{"formula": "Ba2Cu3Se5", "sg": "Cmmm", "xc": "vdW-DF-cx", "formation energy per atom [eV/atom]": -0.8}